First-principles data

crystal, symmetry, case, functional, remark, Bader charge on Cu for defect charge state q = +1 [e]
ordered In0.25Al0.75P, "P-43m, No. 215", "Cu_Al, chemically ordered alloy", r2SCAN, this charge state isn't settled, 0.38